Computed values

With r2SCAN, we obtain for a sheet of TiPtSe2STe (remark: doubtful: it includes the strain energy of another functional's geometry) a formation energy of -0.8 eV/atom.

Calculations on the Ru2PtNi(110) surface in P4mm, no. 99 (d_slab = 5.7 Å) with WC yield a density of states within about 0.2 eV of the Fermi level of 1.265 states/eV per atom.

With LDA, we obtain for the YMnAl(100) surface in P4/nmm, no. 129 (d_slab = 4.2 Å) (remark: doubtful) a work function of 3.2 eV.

With PBEsol, we obtain for the CGeSi6(11-20) surface in P3m1, no. 156 (d_slab = 3.7 Å) (remark: doubtful: it includes the strain energy of another functional's geometry) a surface energy of 0.8 J/m2.

With MACE-MPA-0 (machine-learned potential), we obtain for P substituting for S in wurtzite ZnS in P63mc (1 in 18) a substitution energy of 1.6 eV.

Calculations on the ordered Hf0.5Zr0.5Si(100) surface in Pmn21, no. 31 (d_slab = 3.8 Å) with PBEsol (remark: doubtful) yield a density of states within about 0.2 eV of the Fermi level of 0.559 states/eV per atom.

With PBE, we obtain for the Fe3Ni2(010) surface in Fmmm, no. 69 (d_slab = 3.8 Å) a density of states within about 0.2 eV of the Fermi level of 1.137 states/eV per atom, a spin polarisation near the Fermi level of -70.80 % and a largest spin moment on one atom of 2.830 μB.

Calculations on the (11-20) surface of hcp Rh in P63/mmc (9.5 Å film) with PBEsol yield a work function of 4.8 eV. When Rh (Fm-3m) is measured, the work function is 5.03 eV (photoelectric).

With PBEsol, we obtain for a neutral missing As atom in ordered AlAs0.5Sb0.5 in R3m, no. 160 (periodic cell with 28 atoms) a mean outward shift of the defect site's first shell of neighbours of -0.370 Å and a largest shift of a host atom of 1.153 Å.

With PBE, we obtain for MgCdZn2O4 in Cm, no. 8 (remark: without LO-TO splitting) a highest zone-center phonon frequency of 533 cm-1.

With LDA, we obtain for Bi substituting for Ti in a sheet of ZrTiP2Cl2 (substituted fraction x = 1/6) (remark: doubtful) an electron affinity of 5.7 eV.

Calculations on a neutral missing Rh atom in LiRhAl2 in I4/mmm, no. 139 ((001)-oriented, in-plane biaxial strain of +2%, supercell size 32 atoms) with PBEsol yield a density of states within about 0.4 eV of the Fermi level of 0.358 states/eV per atom.